Calculated properties

With r2SCAN-D4/SMD//B3LYP-D4, we obtain for the aq. reaction producing GeF<sub>3</sub>(OOH) + Ge(OH)<sub>3</sub>(NH<sub>2</sub>) from H<sub>2</sub>O<sub>2</sub> + Ge(OH)<sub>3</sub>(NHGeF<sub>3</sub>) (undissociated species, c = 1 mol/L, pure H2O as implicit solvent only) (remark: checked against only a few measurements) a Gibbs energy of reaction at 25 °C of 22.7 kJ/mol.